Formula; Case; Method; Remark; Bader charge on the reacting Cu atom in the transition state [e]; Bader charge on the reacting Ta atom in the transition state [e]; Bader charge on the reacting N atom in the transition state [e]
bare Cu(111); "reaction Ta(NtBu)(NMe2)3 → Ta(NtBu)(NMe2)2* + NMe2* (Ta(NtBu)(NMe2)3 = (tert-butylimido)tris(dimethylamido)tantalum) at a full inhibitor layer of butanethiol (bound by BuSH → C4H9S* + ½ H2; 6.1 per nm²), less one molecule per cell,, 1.48 nm² cell"; r2SCAN+rVV10; "a surface atom is drawn up, over an unknown barrier; an inhibitor lifts off the surface, over an unknown barrier; an unconfirmed saddle; includes a rearrangement of the surface; the inhibitors move aside, over an unknown barrier"; 0.43; 2.38; -1.17